First-principles data

We ran r2SCAN+rVV10 on silicon monoselenide in P2₁/c, #14 (temperature: 300) and found that its largest principal value of the r2SCAN BTE lattice thermal conductivity tensor at 300 K is 14.86 W m-1 K-1, its isotope-pure κph at T = 300 K, averaged over directions (BTE, r2SCAN) is 9.02 W m-1 K-1, its four-phonon (4ph) share of scattering among the phonons responsible for heat transport at 300 K from the Peierls–Boltzmann equation in r2SCAN is 17.8 %, its Λ at κ_cum/κL = 0.5 (r2SCAN phonon BTE, 300 K) is 18.7 nm, its a-axis lattice thermal conductivity at 300 K (r2SCAN, phonon BTE) is 1.60 W m-1 K-1 and its κ_lat,b (300 K, BTE, r2SCAN) is 14.86 W m-1 K-1.
When beta-Ca₃Al₂N₄ is calculated with r²SCAN, the largest principal value of the r2SCAN BTE lattice thermal conductivity tensor at 300 K is 6.71 W m-1 K-1.
When chalcopyrite silver indium sulfide in I4̄2d, #122 is calculated with r²SCAN, the largest principal value of the r2SCAN BTE lattice thermal conductivity tensor at 300 K is 0.98 W m-1 K-1.
When huntite-type PrGa₃(BO₃)₄ is calculated with r²SCAN, the largest principal value of the r2SCAN BTE lattice thermal conductivity tensor at 300 K is 5.29 W m-1 K-1 and the lattice thermal conductivity enhancement on isotopic purification at 300 K (r2SCAN) is 1.08 %.